{"compound": "LaSbSiO6", "space_group": "P312", "system": "temperature: 300", "method": "r²SCAN", "c-axis lattice thermal conductivity at 300 K from the Boltzmann transport equation with r2SCAN [W m-1 K-1]": 7.40}
{"compound": "MgCdSb4", "space_group": "F222", "system": "temperature: 300", "method": "r2SCAN+rVV10", "c-axis lattice thermal conductivity at 300 K from the Boltzmann transport equation with r2SCAN [W m-1 K-1]": 2.90}
{"compound": "MgGe3Te4", "space_group": "R3m", "system": "temperature: 300", "method": "r2SCAN+rVV10", "c-axis lattice thermal conductivity at 300 K from the Boltzmann transport equation with r2SCAN [W m-1 K-1]": 2.30}
{"compound": "IrP2", "space_group": "P21/c", "system": "temperature: 300", "method": "r²SCAN", "c-axis lattice thermal conductivity at 300 K from the Boltzmann transport equation with r2SCAN [W m-1 K-1]": 52.98}
{"compound": "LaMo3O6", "space_group": "P-1", "system": "temperature: 300", "method": "r²SCAN", "c-axis lattice thermal conductivity at 300 K from the Boltzmann transport equation with r2SCAN [W m-1 K-1]": 7.59}
{"compound": "PdPtS2", "space_group": "Pmmm", "system": "temperature: 300", "method": "r²SCAN", "c-axis lattice thermal conductivity at 300 K from the Boltzmann transport equation with r2SCAN [W m-1 K-1]": 43.58}
{"compound": "Ge3Si", "space_group": "P-4m2", "system": "temperature: 300", "method": "r²SCAN", "c-axis lattice thermal conductivity at 300 K from the Boltzmann transport equation with r2SCAN [W m-1 K-1]": 48.98, "relative increase in r²SCAN κ_lat at T = 300 K on removing phonon-isotope scattering [%]": 16.7}
{"compound": "beryllium silicate", "space_group": "I-4", "system": "temperature: 300", "method": "r²SCAN", "c-axis lattice thermal conductivity at 300 K from the Boltzmann transport equation with r2SCAN [W m-1 K-1]": 77.30}
{"compound": "PbAl2O4", "space_group": "P21", "system": "temperature: 300", "method": "r²SCAN", "c-axis lattice thermal conductivity at 300 K from the Boltzmann transport equation with r2SCAN [W m-1 K-1]": 2.28}
{"compound": "CuBe3AlO5", "space_group": "R3m", "system": "temperature: 300", "method": "r²SCAN", "c-axis lattice thermal conductivity at 300 K from the Boltzmann transport equation with r2SCAN [W m-1 K-1]": 36.48}
{"compound": "Li2CuVS4", "space_group": "P-42m", "system": "temperature: 300", "method": "r²SCAN", "c-axis lattice thermal conductivity at 300 K from the Boltzmann transport equation with r2SCAN [W m-1 K-1]": 11.50}
{"compound": "TlScTe2", "space_group": "R-3m", "system": "temperature: 300", "method": "r²SCAN", "c-axis lattice thermal conductivity at 300 K from the Boltzmann transport equation with r2SCAN [W m-1 K-1]": 0.90}
{"compound": "Rb2PdSnTe4", "space_group": "I4/mcm", "system": "temperature: 300", "method": "r2SCAN+rVV10", "c-axis lattice thermal conductivity at 300 K from the Boltzmann transport equation with r2SCAN [W m-1 K-1]": 1.43}
{"compound": "CaCdHf2O6", "space_group": "R3", "system": "temperature: 300", "method": "r²SCAN", "c-axis lattice thermal conductivity at 300 K from the Boltzmann transport equation with r2SCAN [W m-1 K-1]": 5.61}
{"compound": "KLaSn2Te2O12", "space_group": "P312", "system": "temperature: 300", "method": "r²SCAN", "c-axis lattice thermal conductivity at 300 K from the Boltzmann transport equation with r2SCAN [W m-1 K-1]": 0.89}
{"compound": "Cu2In2Te3I2", "space_group": "C2", "system": "temperature: 300", "method": "r2SCAN+rVV10", "c-axis lattice thermal conductivity at 300 K from the Boltzmann transport equation with r2SCAN [W m-1 K-1]": 2.05}
{"compound": "potassium metaantimonate", "space_group": "R-3", "system": "temperature: 300", "method": "r²SCAN", "c-axis lattice thermal conductivity at 300 K from the Boltzmann transport equation with r2SCAN [W m-1 K-1]": 2.75}
{"compound": "Lu3Au3Sb4", "space_group": "I-43d", "system": "temperature: 300", "method": "r2SCAN+rVV10", "c-axis lattice thermal conductivity at 300 K from the Boltzmann transport equation with r2SCAN [W m-1 K-1]": 1.19}
{"compound": "CdZnSb2", "space_group": "P2_1/c", "method": "r²SCAN", "c-axis lattice thermal conductivity at 300 K from the Boltzmann transport equation with r2SCAN [W m-1 K-1]": 1.03}
{"compound": "Ag3TaTe4", "space_group": "P-43m", "system": "temperature: 300", "method": "r²SCAN", "c-axis lattice thermal conductivity at 300 K from the Boltzmann transport equation with r2SCAN [W m-1 K-1]": 2.31}
{"compound": "InGa2AlSb4", "space_group": "I-42m", "system": "temperature: 300", "method": "r2SCAN+rVV10", "c-axis lattice thermal conductivity at 300 K from the Boltzmann transport equation with r2SCAN [W m-1 K-1]": 15.58}
{"compound": "TmBN2", "space_group": "R-3m", "system": "temperature: 300", "method": "r²SCAN", "c-axis lattice thermal conductivity at 300 K from the Boltzmann transport equation with r2SCAN [W m-1 K-1]": 42.72}
{"compound": "olivine-type Mg2SnSe4", "system": "temperature: 300", "method": "r2SCAN+rVV10", "c-axis lattice thermal conductivity at 300 K from the Boltzmann transport equation with r2SCAN [W m-1 K-1]": 2.84}
{"compound": "YNb3O6", "space_group": "P-62m", "system": "temperature: 300", "method": "r²SCAN", "c-axis lattice thermal conductivity at 300 K from the Boltzmann transport equation with r2SCAN [W m-1 K-1]": 16.17}
{"compound": "CsSbTeSe3", "space_group": "P-1", "system": "temperature: 300", "method": "r2SCAN+rVV10", "c-axis lattice thermal conductivity at 300 K from the Boltzmann transport equation with r2SCAN [W m-1 K-1]": 0.39}
{"compound": "CsAuSiTe3", "space_group": "P2_13", "system": "temperature: 300", "method": "r2SCAN+rVV10", "c-axis lattice thermal conductivity at 300 K from the Boltzmann transport equation with r2SCAN [W m-1 K-1]": 0.21}
{"compound": "zinc germanium nitride", "space_group": "I-42d", "system": "temperature: 300", "method": "r²SCAN", "c-axis lattice thermal conductivity at 300 K from the Boltzmann transport equation with r2SCAN [W m-1 K-1]": 69.26}
{"compound": "Na2LiTaNb2O6", "space_group": "P3m1", "system": "temperature: 300", "method": "r²SCAN", "c-axis lattice thermal conductivity at 300 K from the Boltzmann transport equation with r2SCAN [W m-1 K-1]": 3.04}
{"compound": "TlCu3S2", "space_group": "P-3m1", "system": "temperature: 300", "method": "r²SCAN", "c-axis lattice thermal conductivity at 300 K from the Boltzmann transport equation with r2SCAN [W m-1 K-1]": 0.44}
{"compound": "WMoSe2S2", "space_group": "Pm", "system": "temperature: 300", "method": "r2SCAN+rVV10", "c-axis lattice thermal conductivity at 300 K from the Boltzmann transport equation with r2SCAN [W m-1 K-1]": 6.84}
{"compound": "AgAlSe2", "space_group": "Pna21", "system": "temperature: 300", "method": "r2SCAN+rVV10", "c-axis lattice thermal conductivity at 300 K from the Boltzmann transport equation with r2SCAN [W m-1 K-1]": 0.62}
{"compound": "Th3Sb4", "space_group": "I-43d", "system": "temperature: 300", "method": "r²SCAN", "c-axis lattice thermal conductivity at 300 K from the Boltzmann transport equation with r2SCAN [W m-1 K-1]": 2.78, "observed": "thermal conductivity 7.48 W/(m K)"}